Calculated properties

compound; symmetry; system; theory; remark; result
wurtzite GaN with Ca on 25% of the cation sites and Ge on 25% of the cation sites; -; stress-free, one quasi-random Ga24Ca12Ge12N48 cell, lowest unconstrained path found for polarization reversal in 48 formula units; DFT (LDA); not checked against measurements; polarization reversal barrier 59.2 meV per formula unit
ZnO; P63mc; wurtzite structure, under a constant hydrostatic pressure of 4 GPa, in shear on (0001) along [1-100], other stresses relaxed, stress and strain counted from the hydrostatic state; DFT-r2SCAN; not checked against measurements; "theoretical shear strength at the first true-stress peak 7.21 GPa; engineering shear strain at peak shear stress 31.5 %"
Fe ad-cluster of 6 atoms on Ta(110); -; most stable structure located, not reacted with the substrate; RPBE; the same calculation in r2SCAN+rVV10 missed its lab check; "average adatom–adatom binding energy per atom of the cluster, isolated-adatom reference (positive = attractive) 0.15 eV; binding energy of one atom to the rest of the adsorbed cluster, relative to an isolated adatom (positive if bound) 0.22 eV; energy per atom relative to the bulk metal 0.14 eV; energy released per atom on forming the adsorbed cluster from free gas-phase atoms (positive if exothermic) 4.13 eV; energy cost of dividing into two surface-bound clusters with 4 and 2 atoms 0.31 eV; energy cost of dividing into two surface-bound clusters with 3 and 3 atoms 0.32 eV"
ordered Hf0.5Zr0.5O2; Pc; defect pair of Y replacing Zr and La replacing Hf, ordered alloy, ground-state structure in each charge state; DD-r2SCAN; "the pair may not be bound; not checked against measurements"; "relaxation volume for q = -2, E_F at the VBM 22.2 Å3; relaxation volume at charge -2, Fermi level at the bottom of the conduction band 17.9 Å3; biaxial strain coefficient of the formation energy ((001) plane, tensile strain positive) in charge state -2, Fermi energy at the valence-band maximum -399 meV/%; formation energy change per unit tensile strain under [100] uniaxial stress, q = -2, E_F at the valence band maximum -68 meV/%"
the reaction (CH3)2NNH2* → CH3N(CH2)NH2* + H* on Mo(110) precovered with 2.3 (Cp) per nm²; -; 1.75 nm² cell; r2SCAN+rVV10//rev-vdW-DF2; "the same calculation in rev-vdW-DF2 missed its lab check on clean surfaces' barriers; the clean surface's cell may differ in width"; E_TS(covered) − E_TS(clean), both relative to the gas phase 0.57 eV
H interstitial in amorphous SnO2; -; realization no. 2 of the 156-atom cell, electron chemical potential at the CBM, atomic reference ½H2; DD-PBE0; "a learned potential made the glass; not checked against measurements; includes a lasting rearrangement of the glass"; E_form at the most stable site (OH beside 2 trapped e⁻, q = -1) -1.08 eV
single Bi adatom at a close-packed step on the Cu(100) surface; -; -; RPBE; the same calculation in r2SCAN+rVV10 missed its lab check on barriers; "activation energy for adatom hopping on the upper terrace 0.502 eV; hop barrier for an adatom attached at the step's foot, moving along the step 0.208 eV; step-down diffusion barrier via the hopping mechanism, relative to the upper-edge site 0.931 eV; ESB for a descending hop (descent transition state relative to terrace transition state) 0.370 eV; downhill exchange barrier at the step, from the upper edge 0.510 eV; ΔE_ES for the exchange mechanism, E_TS(descent) − E_TS(terrace) -0.050 eV"
out-diffusion of B at the C54-TiSi2(131) surface terminated by both Si and Ti; -; axes a < b < c, 1.4 B atoms/nm², from its most stable site 2.15 to 4.3 Å deep to that up to 2.15 Å deep; RPBE on rescaled rev-vdW-DF2 geometries; "not checked against measurements; the saddle leads to a state with a displaced host atom"; overall activation energy (no ZPE) 0.57 eV
amorphous In-Ga-Zn oxide (In:Ga:Zn = 3:2:1); -; "O atom (bonded to 2 In and 1 Ga; 2.70 Å from the defect) at interstitial H (charge -1; as H on metal; nearest metals In at 1.8 Å, In at 1.9 Å, In at 2.7 Å, In at 3.0 Å and Zn at 3.2 Å)"; DFT-r2SCAN; "such values missed their lab check; a learned potential made the glass; usually not the lowest form at this charge"; "C_Q(¹⁷O) 4.59 MHz; asymmetry parameter η of the electric field gradient tensor 0.33"
La2O3; P-3m1; A-type structure, uniaxial tension along [2-1-10], all other stress components relaxed; DFT-r2SCAN; past the first instability in r2SCAN; "lateral strain normal to both the tensile axis and [01-10] at 7.5% elongation -1.3 %; lateral strain normal to both the tensile axis and [01-10] at 10% elongation -1.7 %; lateral strain normal to both the tensile axis and [01-10] at 12.5% elongation -2.0 %; lateral strain normal to both the tensile axis and [01-10] at 15% elongation -2.4 %; lateral strain normal to both the tensile axis and [01-10] at 17.5% elongation -2.8 %; lateral strain normal to both the tensile axis and [01-10] at 20% elongation -3.3 %"
bixbyite In2O3; Ia-3; Co on In's site, charge -1, spin 3/2, on the In site with 6 O at a mean 2.19 Å, about C2 symmetry, nucleus: Co with 6 O at 2.09 to 2.24 Å, part of the defect and with the most spin; PBEsol on HSE06 geometries; not checked against measurements; quadrupolar coupling constant C_Q of ⁵⁹Co 51.6 MHz
CdF2(111); -; reaction Cd* + 2 F* + H2(g) → Cd vacancy + CdHF(g) + HF(g) at a top Cd atom (originally bonded to 7 F), 1.50 nm² cell; rev-vdW-DF2//r2SCAN+rVV10; r2SCAN+rVV10 missed its lab check on which materials etch; overall reaction energy, normalized per atom removed 3.72 eV
C dangling bond with three Si back-bonds and added OH near the SiO2 interface on the polar faces of 4H-SiC; -; 0.9 Å deep in 4H-SiC, interface 2, C-face (000-1) 4H-SiC/SiO2; DFT-r2SCAN; "one site in one model; the site was built around H, so may be tight; a lower structure may be missing; its depth differs with its charge; not checked against measurements"; "passivation reaction energy (negative if exothermic) exchanging atoms with O2 molecules and H2 molecules (Fermi level at mid-gap of 4H-SiC) -2.18 eV; reaction energy of passivation by H2O with 1/2 H2 released (negative if exothermic), E_F at mid-gap of 4H-SiC 0.31 eV"
BN; F-43m; Ni on B's site, charge +1, spin 1, about Cs symmetry, nucleus: N with 3 B at 1.53 to 1.55 Å and 1 Ni at 1.77 Å, 1.77 Å from the atom with the most spin; DFT-HSE06; -; "principal component of A(¹⁴N) with the smallest absolute value 1.09 MHz; ¹⁴N principal hyperfine coupling constant (middle by magnitude) 3.24 MHz; principal ¹⁴N hyperfine coupling constant of largest magnitude 23.8 MHz; core polarisation term of the ¹⁴N isotropic HFCC -7.30 MHz"
V_O near an interface of the Al-doped HfO2/SiO2/Si(001) stack; -; 0.8 Å into the amorphous SiO2 from interface 2, the first interface of SiO2 with HfO2, total charge 0, reaction: Si-Si + H2 → Si-H + H-Si; r2SCAN + harmonic transition-state theory; "one path at one site in one model; may include a change elsewhere in the stack; only H's modes are counted; no tunnelling; not checked against measurements"; "forward H/D kinetic isotope effect at 125 °C 2.0; forward H/D kinetic isotope effect at 400 °C 2.0; deuterium kinetic isotope effect (k_H/k_D) for the backward reaction at 125 °C 2.9; deuterium kinetic isotope effect (k_H/k_D) for the backward reaction at 400 °C 2.0"
Cl_O defect in amorphous Ga2O3; -; at the position of a host O atom formerly bound to Ga (1.79 Å), Ga (1.86 Å) and Ga (1.98 Å); HSE06 (relaxed in HSE06); "a learned potential made the glass; not checked against measurements; one site in one model"; reaction energy E_r for occupying the vacant O site from ½Cl2 (charge state going from 0 to +1, electron chemical potential at the CBM, negative if downhill) 0.06 eV